DFT results

compound & space group & system & method & remark & surface energy γ [J/m2] & experimental value \\
\hline
monoclinic ZrO2 & P21/c & (001) surface, 5.2 Å film & DFT-LDA & doubtful: it includes the strain energy of another functional's geometry & 1.8 & ZrO2 (monoclinic, P21/c): mean surface energy = 3.4 J/m² (surface enthalpy, anhydrous surface, averaged over facets, calorimetry on nanoparticles) \\
β-InGaO$_3$(1 0 0) surface & - & 6.3 Å thin film & GGA-PBE & doubtful: it includes the strain energy of another functional's geometry & 0.4 & - \\